DFT results

| formula | symmetry | system | method | remark | result |
|---|---|---|---|---|---|
| Zn4Cd2S2TeSe3 | Cm | +2% axial strain in the [001] direction | r²SCAN | - | volume per atom 25 Å3/atom |
| Zn4AuCuPt2La2 | P-4m2 | +0.75% axial strain in the [110] direction | r²SCAN | - | density of electronic states g(E) within roughly 0.2 eV on either side of the Fermi level 0.531 states/eV per atom; energy difference ΔE with respect to the unstrained lattice -0.068 meV per atom; uniaxial stress σ (positive in tension) 0.005 GPa |
| ordered In0.5Al0.5Cl3 | C2 | - | HSE06+D3 | - | calculated smallest valence-to-conduction band gap at the same k-point 5.417 eV; Voigt–Reuss–Hill shear modulus 7.88 GPa; VRH Young's modulus 20.34 GPa; Poisson's ratio from the Hill-averaged bulk and shear moduli 0.291 |
| GaBNP | Cmm2 | - | HSE06+D3(BJ) | - | calculated smallest valence-to-conduction band gap at the same k-point 2.049 eV |
| ZrLuSbO6 | P312 | - | vdW-DF-C09 | - | formation energy from the elements -2.8 eV per atom |
| CaPd4O8 | R-3m | -3% biaxial strain in the (0001) plane | r2SCAN+rVV10 | doubtful: the average over energy may be far from the value at the Fermi level itself, and can even change the other way | density of electronic states g(E) within roughly 0.4 eV on either side of the Fermi level 0.791 states/eV per atom |
| ScZr4TiSn4 | P4/m | - | GGA-PBEsol | - | bulk modulus B 109 GPa |
| Na3Ba3Sb2Bi | P-62m | under 3 GPa | PET-OMat-S (machine-learned potential) | - | volume per atom 33 Å3/atom |
| CdP2 | Pna21 | +2% biaxial strain in the (100) plane, other dimensions held | GGA-PBEsol | - | average electron effective mass 0.54 m₀ |
| Ga2In6N | Fm-3m | - | GGA-PBEsol | - | formation energy from the elements 0.2 eV per atom |
| Ga3B3As4P2 | P3m1 | - | r2SCAN+D3(BJ) | doubtful: it includes the strain energy of another functional's geometry | formation energy from the elements -0.1 eV per atom |
| MgCo4Zn3 | P4/mmm | - | TM | - | density of electronic states g(E) within roughly 0.2 eV on either side of the Fermi level 0.866 states/eV per atom; spin polarization ratio near the Fermi energy -72.54 %; highest spin moment of any atom 1.521 μB |